Calculated properties

B at the Rh/β-Si3N4 coincidence phase boundary, (111) plane of Rh against (0001) plane of β-Si3N4, one solute atom per 1.56 nm², matched at 25:3 surface cells, rotated by 30°, Si3N4 strained by 2% and 2% by PBEsol (remark: the same calculation in r2SCAN missed its lab check; an idealized interface, with no sites tried inside the Si3N4; includes a transfer of charge that parted faces wouldn't have) -> Rice-Wang ΔW_sep per solute, solute retained on the cleaved Si3N4 surface (< 0 embrittling) 1.07 eV
Zn at the coincidence interface of Ru(0001) with Al-terminated α-Al2O3(0001), one solute atom per 0.76 nm², matched at 3:1 surface cells, rotated by 30°, Al2O3 strained by -1.6% and -1.6% by RPBE (remark: the same calculation in r2SCAN missed its lab check; an idealized interface, with no sites tried inside the Al2O3; the cell's two interfaces act on each other across the thin layer) -> Rice-Wang embrittlement energy per solute atom, signed negative for embrittlers and positive for cohesion enhancers, solute ending up on the Ru fracture surface -0.49 eV
Cl-doped (10-12)[1-210] symmetric tilt GB in hcp Ru, one solute atom per 0.69 nm² by PBEsol (remark: only its sign in r2SCAN was checked against measurements) -> Rice-Wang change in cleavage work per impurity atom (negative when embrittling), impurity at its minimum-energy site on either cleaved surface -5.20 eV
Co at the coincidence-site interface formed by joining Cu(111) to Ru(0001), one solute atom per 0.72 nm², matched at 13:12 surface cells, rotated by 16.1°, Ru strained by -2.7% and -2.7% by PBEsol (remark: the same calculation in r2SCAN missed its lab check; an idealized interface, with no sites tried inside the Ru; the conductor would break within itself first) -> Rice-Wang embrittlement energy per solute atom, signed negative for embrittlers and positive for cohesion enhancers, solute ending up on the Ru fracture surface 0.89 eV
Si at the coincidence interface of Mo(110) with Ta-terminated WC-type TaN(0001), one solute atom per 1.05 nm², matched at 15:14 surface cells, rotated by 0.4°, TaN strained by 1.4% and -0.7% by RPBE (remark: the same calculation in r2SCAN missed its lab check; an idealized interface, with no sites tried inside the TaN) -> Rice-Wang embrittlement energy per solute atom, signed negative for embrittlers and positive for cohesion enhancers, solute ending up on the Mo fracture surface -0.75 eV
B at the Σ3 (111)[1-10] symmetric tilt grain boundary in fcc Rh, one solute atom per 0.75 nm² by RPBE (remark: only its sign in r2SCAN was checked against measurements) -> Rice-Wang change in cleavage work per impurity atom (negative when embrittling), impurity at its minimum-energy site on either cleaved surface -0.26 eV
Rh(111)/bcc Ta(110) CSL heterointerface containing Si, one solute atom per 0.75 nm², matched at 6:5 surface cells, rotated by 19.5°, Ta strained by -0.4% and -2.4% by r²SCAN (remark: this method missed its lab check; an idealized interface, with no sites tried inside the Ta; the host has moments that may be an artifact; the conductor would break within itself first) -> Rice-Wang embrittlement energy per solute atom, signed negative for embrittlers and positive for cohesion enhancers, solute ending up on the Ta fracture surface 0.82 eV, segregation-induced change in ideal work of fracture per unit area, solute ending up on the Ta fracture surface 0.18 J/m^2
H-doped Σ3 (111)[1-10] symmetric tilt grain boundary in bcc W, one solute atom per 0.70 nm² by PBEsol (remark: only its sign in r2SCAN was checked against measurements) -> Rice-Wang change in cleavage work per impurity atom (negative when embrittling), impurity at its minimum-energy site on either cleaved surface -0.33 eV
W at the Σ11 (113)[1-10] symmetric tilt grain boundary in fcc Ir, one solute atom per 0.86 nm² by PBEsol (remark: only its sign in r2SCAN was checked against measurements) -> Rice-Wang change in cleavage work per impurity atom (negative when embrittling), impurity at its minimum-energy site on either cleaved surface 0.04 eV
W substitution for Si at the Σ11 (113)[1-10] symmetric tilt GB in fluorite CoSi2, one solute atom per 0.94 nm² by PBEsol (remark: not checked against measurements; the fracture surfaces are metastable) -> ΔW_sep per solute atom (Rice-Wang), as-cleaved solute site, negative for embrittlement 0.66 eV
interstitial B at the Si-terminated CoSi2(111) ∥ N-terminated WC-prototype TaN(0001) coincidence interface, one solute atom per 0.86 nm², matched at 7:12 surface cells, rotated by 10.9°, TaN strained by -2.2% and -2.2% by RPBE (remark: the same calculation in r2SCAN missed its lab check; an idealized interface, with no sites tried inside the TaN; a lower structure may exist; the clean interface may be only metastable; the conductor would break within itself first; the fracture surfaces are metastable) -> Rice-Wang ΔW_sep per solute, solute retained on the cleaved CoSi2 surface (< 0 embrittling) 1.31 eV
S substituting for Al at the coincidence interface of Al3Sc(111) with Si-terminated 3C-SiC(111), one solute atom per 1.16 nm², matched at 4:13 surface cells, rotated by 13.9°, SiC strained by 4.1% and 4.1% by PBEsol (remark: the same calculation in r2SCAN missed its lab check; an idealized interface, with no sites tried inside the SiC; the conductor would break within itself first; includes a transfer of charge that parted faces wouldn't have) -> Rice-Wang ΔW_sep per solute, solute retained on the cleaved SiC surface (< 0 embrittling) -0.11 eV
Si impurity at a coherent Rh(111)–Ru(0001) interface, one solute atom per 0.75 nm², matched at 1:1 surface cells, rotated by 0°, Ru strained by -0.6% and -0.6% by PBEsol (remark: the same calculation in r2SCAN missed its lab check; an idealized interface, with no sites tried inside the Ru; the conductor would break within itself first) -> Rice-Wang embrittlement energy per solute atom, signed negative for embrittlers and positive for cohesion enhancers, solute ending up on the Ru fracture surface 0.51 eV
Cl at the Mo(110)/bcc Ta(110) coincidence interface, one solute atom per 0.63 nm², matched at 9:8 surface cells, rotated by 19.5°, Ta strained by 1.1% and 1.1% by PBEsol (remark: the same calculation in r2SCAN missed its lab check; an idealized interface, with no sites tried inside the Ta; an atom of the conductor has entered the other material) -> Rice-Wang embrittlement energy per solute atom, signed negative for embrittlers and positive for cohesion enhancers, solute ending up on the Ta fracture surface -5.63 eV
Ru at the Σ7 (321)[-111] symmetric tilt grain boundary in bcc Mo, one solute atom per 0.93 nm² by RPBE (remark: only its sign in r2SCAN was checked against measurements) -> Rice-Wang change in cleavage work per impurity atom (negative when embrittling), impurity at its minimum-energy site on either cleaved surface 0.04 eV
interstitial C at the Si-terminated NiSi2(111) ∥ Ta-terminated WC-prototype TaN(0001) coincidence interface, one solute atom per 0.88 nm², matched at 7:12 surface cells, rotated by 10.9°, TaN strained by -1% and -1% by PBEsol (remark: the same calculation in r2SCAN missed its lab check; an idealized interface, with no sites tried inside the TaN; the conductor would break within itself first) -> Rice-Wang ΔW_sep per solute, solute retained on the cleaved TaN surface (< 0 embrittling) -0.82 eV